{"compound": "CoPtBr6", "space_group": "C2/m, No. 12", "system": "ferromagnetically ordered", "method": "r2SCAN", "remark": "doubtful: it includes the strain energy of another functional's geometry", "E_form [eV/atom]": -0.6}
{"compound": "Rh4Pt6NiRu", "space_group": "P-1, No. 2", "method": "HSE12s", "theoretical E_g [eV]": 0.0}
{"compound": "HgZn5STe3Se2", "space_group": "Pm", "method": "PET-OMat-S (machine-learned potential)", "softest optical mode frequency at q = 0 (negative if unstable) [cm-1]": 22.41}
{"compound": "KAgH3", "space_group": "I4/mmm, No. 139", "method": "r2SCAN", "E_form [eV/atom]": 0.0}
{"compound": "Ti7GaN2", "space_group": "Fm-3m", "method": "r2SCAN", "volume per atom [A^3/atom]": 14}
{"compound": "Y3ScO6", "space_group": "R-3, No. 148", "system": "+4.5% uniaxial strain parallel to [0001]", "method": "HSE06+BSE", "index of refraction at 589 nm (excitons included)": 2.060}
{"compound": "SrMg2PbTe4", "space_group": "P2/m, No. 10", "method": "PBEsol", "incompressibility [GPa]": 45}
{"compound": "Ga2Al3N3P2", "space_group": "R3m, No. 160", "method": "SCAN", "DOS within ~0.2 eV of E_F [states/eV per atom]": 0.052}
{"compound": "Rb2CaMgSb2", "space_group": "P-4m2, No. 115", "method": "PBEsol", "E_form [eV/atom]": -0.7}
{"compound": "Sc2TiIn", "space_group": "P4/mmm, No. 123", "system": "lattice parameters set to Sc2ZrIn values", "method": "LDA", "theoretical E_g [eV]": 0.0}
{"compound": "ZrIr3Ge4", "space_group": "Pm, No. 6", "method": "r2SCAN", "average distance from the Ir site to the atoms in its nearest-neighbour shell [Å]": 2.728}
{"compound": "InGa4P2As3", "space_group": "Imm2, No. 44", "system": "under biaxial strain of -3% in the (001) plane", "method": "LDA", "theoretical smallest valence-to-conduction band gap at the same k-point [eV]": 0.596}
{"compound": "Co3AgCu4", "space_group": "Pmm2, No. 25", "method": "HSE06", "theoretical E_g [eV]": 0.0}
{"compound": "CsLaO2", "space_group": "R-3m, No. 166", "method": "MACE-MPA-0 (machine-learned potential)", "volume per atom [A^3/atom]": 22}
{"compound": "Zr4MoN4", "space_group": "I4/m, No. 87", "method": "SOGGA", "volume per atom [A^3/atom]": 12}
{"compound": "C6H14AgN4O12", "space_group": "P-1, No. 2", "system": "under biaxial strain of +1% in the (001) plane", "method": "HSE06+D3(BJ)", "remark": "doubtful: the average over energy may be far from the value at the Fermi level itself, and can even change the other way", "DOS within ~0.4 eV of E_F [states/eV per atom]": 0.076}